{"compound": "Cu4TeSe2S", "space_group": "I-4", "method": "DFT-r2SCAN", "ε1 at 633 nm": -5.9, "imaginary relative permittivity (2nk) at 633 nm": 1.5}
{"compound": "RbMnBr3", "space_group": "P63/mmc", "method": "r2SCAN+U+rVV10", "mh* (ab plane) [m_e]": 1.8, "effective mass of holes in the c direction [m_e]": 17}
{"compound": "RuAs3O9", "space_group": "P-1", "method": "DFT-r2SCAN", "density of states effective mass for electrons [m_e]": 7.7, "CB effective density of states at room temperature [per cm³]": 5.3e+20, "gap to the next-higher conduction band in the same spin channel [eV]": 0.53, "opposite-spin CB edge relative to the overall CB minimum [eV]": 0.03, "effective hole mass [m_e]": 8.6, "hole DOS effective mass [m_e]": 6.9}
{"compound": "V15Ru", "space_group": "Pm-3m", "method": "DFT-r2SCAN", "vanadium 3d density of states at the Fermi energy per eV per vanadium atom": 1.29, "ruthenium 4d density of states at the Fermi energy per eV per ruthenium atom": 0.30}
{"compound": "TiAgIn2", "space_group": "P4/mmm", "method": "DFT-r2SCAN", "In 5p orbital occupancy per atom": 2.4, "centroid of the occupied In 5p PDOS (EF = 0) [eV]": -3.45}
{"compound": "MgFeNpO6", "space_group": "P-31c", "method": "r2SCAN+U shifted to the HSE06 gap", "refractive index in the long-wavelength limit": 2.37, "clamped-ion dielectric permittivity ε(∞)": 5.62, "refractive index at a wavelength of 589 nm": 2.52, "zero-frequency electronic birefringence Δn(0)": 0.099, "589 nm birefringence": 0.109, "photon energy at which the direct absorption coefficient reaches 1 μm⁻¹ [eV]": 2.70}
{"compound": "LaGaSi", "space_group": "I41md", "method": "DFT-r2SCAN", "dip position in the reflection spectrum [nm]": 480, "reflectance at the dip [%]": 42}
{"compound": "Y5Fe2Cu", "space_group": "I4/mcm", "method": "DFT-r2SCAN", "NN Fe–Fe separation [Å]": 2.24, "Y–Fe nearest-neighbor distance [Å]": 2.94, "Y–Cu nearest-neighbor distance [Å]": 3.10}
{"compound": "Rb4Pu3SbTe8", "space_group": "R-3m", "method": "r2SCAN+rVV10", "energy above the hull (EAH) [meV per atom]": 0.0, "E_coh [eV per atom]": 3.57, "crystallographic density Dx [g/cm^3]": 6.02, "heat of formation with spin-orbit effects included [eV per atom]": -1.221}
{"compound": "TaV2Mn3", "space_group": "P4/mmm", "method": "DFT-r2SCAN", "resistivity–mean free path product along the worst axis [×10⁻¹⁶ Ω m²]": 91.4}
{"compound": "Hg2Cd2ZnSe5", "space_group": "I-4m2", "method": "r2SCAN+rVV10", "mean net atomic charge of Hg from Bader analysis [e]": 0.44, "mean net atomic charge of Cd from Bader analysis [e]": 0.80, "mean net atomic charge of Zn from Bader analysis [e]": 0.84, "mean net atomic charge of Se from Bader analysis [e]": -0.66}
{"compound": "Tl2CeSe2Cl2", "space_group": "I4/mmm", "method": "r2SCAN+rVV10", "average volume per atom [Å^3/atom]": 34.4}